First-principles data

N substituting for Si near the interface between HfO₂ and Si(001), 2.1 Å into the Si from interface 1, the upper (001) face of Si against HfO2 by HSE06 (remark: one site in one model; includes a wider rearrangement of the stack; its depth differs with its charge; this method missed its lab check) => Et − Ev (+1/0), Si 0.30 eV
α-cristobalite SiO₂(101) slab bearing 4.9 single silanols (≡Si-OH) per square nanometer of surface, gain peak (mostly the bend of CH bonded to two C and Ir) in the infrared difference spectrum (after less before, reacting groups only, field normal to the surface, 20 cm-1 line width) of the step O-H* + Ir(MeCp)(chd) → O-Ir(chd)* + MeCpH (chd = 1,3-cyclohexadiene), 1.6 nm² cell by r2SCAN+rVV10 (remark: such values missed their lab check in r2SCAN+rVV10; the product may have lower forms) => harmonic vibrational wavenumber ν̃ 1084 cm^-1
4H-SiC(000-1) with one H per top C atom, after an uptake of 2.0 O nm⁻², 0.98 nm² cell by r2SCAN+rVV10 (remark: a rebuilt layer, which a real surface needn't reach; on the hexagonally stacked one of this polytype's two terraces) => number of cleaved back bonds in the supercell 3
a-In–Ga–Zn–O with cation ratio In:Ga:Zn = 2:1:3, Ga atom (neighbours O at 1.81, 1.85, 1.87 and 1.88 Å; nearest metal Zn at 2.88 Å), defect-free, quenched sample 4 by HSE06 ΔSCF on r2SCAN geometries (remark: not checked against measurements; a learned potential made the glass) => Ga 2p core-level binding energy shift relative to the Ga average in the defect-free film -0.23 eV
a-In–Ga–Zn–O with cation ratio In:Ga:Zn = 2:1:2, In atom (bonded to 6 O at 2.10 to 2.58 Å), defect-free, quenched sample 6 by r2SCAN (remark: such values missed their lab check, which had only other elements; a learned potential made the glass) => ¹¹⁵In quadrupolar coupling constant C_Q 159 MHz, quadrupolar asymmetry 0.56
alpha-germanium monoselenide (space group #62), Si_Se by r2SCAN+rVV10 => net atomic charge of Si from Bader analysis, defect charge state +2 0.79 e
the aqueous cleavage of the Ge-O bond of Ge(GeH3)3-OH (a cluster model of germanium) by HCl, 3 further explicit waters, etchant at 1 mol/L, its parts already together, direct path with no adduct by ωB97M-V/SMD//B3LYP-D4 (remark: this method missed its lab check; a deeper minimum may come first, from which it would be higher) => Gibbs energy of activation at 25 °C taken as the largest increase from the reactants or any preceding minimum 24.0 kJ/mol, log10 of the per-bond transition state theory rate in s⁻¹ at 25 °C with 1 M preformed etchant complex 8.6
unsupported (101) thin film of I41/amd anatase TiO₂ with a thickness of 6 metal-atom layers, 2×1 cell, bare, doped with 2 N for O and 1 O vacancy per 39 Å² cell, dopants in the outermost cation layer by r2SCAN on r2SCAN+rVV10 geometries (remark: not checked against measurements) => dissolution energy of N from NH₃ with formation of H₂O 2.531 eV per N, vacuum-level step change ΔΔE_vac (doped minus undoped, dopant side minus opposite side) -0.82 eV